At the the relaxation of a second structure type (r2SCAN) level, Sr2Rh [Fm-3m] shows a theoretical functional's gap in the rutile form of 0.00 eV.

According to the relaxation of a second structure type (r2SCAN), Ga2 Pd1 [Fm3̄m] has a theoretical functional's gap in the rutile form of 0.00 eV.